{"formula": "AuPO4", "sg": "No. 82", "xc": "r²SCAN", "G_VRH [GPa]": 48.79, "isotropic Young's modulus in the Voigt–Reuss–Hill (VRH) scheme [GPa]": 118.0, "c11 [GPa]": 252.3, "c12 [GPa]": -51.79, "c13 [GPa]": 45.47, "c33 [GPa]": 70.13}
{"formula": "CsRbMnI6", "sg": "F-43m", "xc": "GGA-PBEsol", "G_VRH [GPa]": 3.28, "isotropic Young's modulus in the Voigt–Reuss–Hill (VRH) scheme [GPa]": 9.05, "highest zone-center phonon frequency of the computed cell [1/cm]": 209.3, "largest atomic spin magnetic moment [μB]": 3.233, "mixing enthalpy with respect to Fm-3m Rb2MnI6 and Fm-3m Cs2MnI6 [meV per atom]": 0.486, "Poisson's ratio from the Hill-averaged bulk and shear moduli": 0.382}
{"formula": "Ga4Al2N3As2P", "sg": "No. 146", "xc": "SevenNet-l3i5 (machine-learned potential)", "G_VRH [GPa]": 24.72, "isotropic Young's modulus in the Voigt–Reuss–Hill (VRH) scheme [GPa]": 66.77, "c11 [GPa]": 95.80, "c12 [GPa]": 53.01, "c13 [GPa]": 56.19, "c33 [GPa]": 170.2}
{"formula": "Mg3CrN4", "sg": "No. 31", "xc": "PET-OMat-S (machine-learned potential)", "G_VRH [GPa]": 56.95, "isotropic Young's modulus in the Voigt–Reuss–Hill (VRH) scheme [GPa]": 148.1, "Poisson's ratio from the Hill-averaged bulk and shear moduli": 0.300}
{"formula": "CaAlGaB2O7", "sg": "No. 161", "xc": "MACE-MPA-0 (machine-learned potential)", "G_VRH [GPa]": 35.92, "isotropic Young's modulus in the Voigt–Reuss–Hill (VRH) scheme [GPa]": 96.07, "highest zone-center phonon frequency of the computed cell [1/cm]": 1228, "mixing enthalpy with respect to R-3c CaAl2B2O7 and R-3c CaGa2B2O7 [meV per atom]": -2.151, "Poisson's ratio from the Hill-averaged bulk and shear moduli": 0.337, "longitudinal sound speed in the polycrystalline material [km/s]": 7.345}
{"formula": "Cs2AgCuBr5Cl", "sg": "I4mm", "xc": "SevenNet-l3i5 (machine-learned potential)", "G_VRH [GPa]": 6.16, "isotropic Young's modulus in the Voigt–Reuss–Hill (VRH) scheme [GPa]": 16.07, "highest zone-center phonon frequency of the computed cell [1/cm]": 261.4, "mixing enthalpy with respect to I4/mmm Cs2AgCuBr6 and I4/mmm Cs2AgCuCl6 [meV per atom]": 0.628, "Poisson's ratio from the Hill-averaged bulk and shear moduli": 0.303, "longitudinal sound speed in the polycrystalline material [km/s]": 2.241}
{"formula": "Ca4FeNi2C5", "sg": "No. 12", "xc": "PET-OMat-S (machine-learned potential)", "remark": "not the ground state", "G_VRH [GPa]": 32.44, "isotropic Young's modulus in the Voigt–Reuss–Hill (VRH) scheme [GPa]": 85.08, "Poisson's ratio from the Hill-averaged bulk and shear moduli": 0.311, "longitudinal sound speed in the polycrystalline material [km/s]": 5.883, "polycrystalline transverse sound velocity [km/s]": 3.079, "ΘD (elastic) [K]": 407.7}
{"formula": "Ra2AsI", "sg": "No. 166", "xc": "GGA-PBEsol", "G_VRH [GPa]": 12.82, "isotropic Young's modulus in the Voigt–Reuss–Hill (VRH) scheme [GPa]": 32.81, "c11 [GPa]": 44.46, "c12 [GPa]": 14.57, "c13 [GPa]": 17.94}
{"formula": "ZnNbF6", "sg": "No. 149", "xc": "SevenNet-0 (machine-learned potential)", "G_VRH [GPa]": 14.51, "isotropic Young's modulus in the Voigt–Reuss–Hill (VRH) scheme [GPa]": 37.93, "c11 [GPa]": 41.90, "c12 [GPa]": 23.06, "c13 [GPa]": 25.07, "c33 [GPa]": 74.31}
{"formula": "Sc5As3Se3", "sg": "No. 25", "xc": "GGA-PBEsol", "G_VRH [GPa]": 4.24, "isotropic Young's modulus in the Voigt–Reuss–Hill (VRH) scheme [GPa]": 12.07, "highest zone-center phonon frequency of the computed cell [1/cm]": 319.7, "Poisson's ratio from the Hill-averaged bulk and shear moduli": 0.424, "longitudinal sound speed in the polycrystalline material [km/s]": 2.996, "polycrystalline transverse sound velocity [km/s]": 1.085}
{"formula": "RbNa2P", "sg": "No. 59", "xc": "PET-MAD-S 1.6 (machine-learned potential)", "G_VRH [GPa]": 11.16, "isotropic Young's modulus in the Voigt–Reuss–Hill (VRH) scheme [GPa]": 27.68, "Poisson's ratio from the Hill-averaged bulk and shear moduli": 0.240, "longitudinal sound speed in the polycrystalline material [km/s]": 3.771, "polycrystalline transverse sound velocity [km/s]": 2.206, "ΘD (elastic) [K]": 236.0}
{"formula": "RuRh7Pt4", "sg": "P-3m1", "xc": "MACE-MPA-0 (machine-learned potential)", "G_VRH [GPa]": 117.6, "isotropic Young's modulus in the Voigt–Reuss–Hill (VRH) scheme [GPa]": 308.1, "c11 [GPa]": 457.3, "c12 [GPa]": 190.5, "c13 [GPa]": 168.6, "c33 [GPa]": 457.8}
{"formula": "SnGePt2O8", "sg": "No. 71", "xc": "SevenNet-0 (machine-learned potential)", "G_VRH [GPa]": 66.93, "isotropic Young's modulus in the Voigt–Reuss–Hill (VRH) scheme [GPa]": 177.7, "highest zone-center phonon frequency of the computed cell [1/cm]": 710.3, "Poisson's ratio from the Hill-averaged bulk and shear moduli": 0.327, "longitudinal sound speed in the polycrystalline material [km/s]": 5.507, "polycrystalline transverse sound velocity [km/s]": 2.792}
{"formula": "CaAg4P2", "sg": "No. 136", "xc": "PET-OMat-S (machine-learned potential)", "G_VRH [GPa]": 27.53, "isotropic Young's modulus in the Voigt–Reuss–Hill (VRH) scheme [GPa]": 73.88, "c11 [GPa]": 120.2, "c12 [GPa]": 59.70, "c13 [GPa]": 59.98, "c33 [GPa]": 102.4}
{"formula": "MgPd2Ag6", "sg": "No. 12", "xc": "MACE-MPA-0 (machine-learned potential)", "G_VRH [GPa]": 31.53, "isotropic Young's modulus in the Voigt–Reuss–Hill (VRH) scheme [GPa]": 84.68, "Poisson's ratio from the Hill-averaged bulk and shear moduli": 0.343, "longitudinal sound speed in the polycrystalline material [km/s]": 3.739, "polycrystalline transverse sound velocity [km/s]": 1.829, "ΘD (elastic) [K]": 236.4}
{"formula": "AgCuZn2", "sg": "No. 119", "xc": "PET-MAD-S 1.6 (machine-learned potential)", "G_VRH [GPa]": 24.42, "isotropic Young's modulus in the Voigt–Reuss–Hill (VRH) scheme [GPa]": 67.84, "c11 [GPa]": 115.1, "c12 [GPa]": 108.8, "c13 [GPa]": 89.99, "c33 [GPa]": 114.8}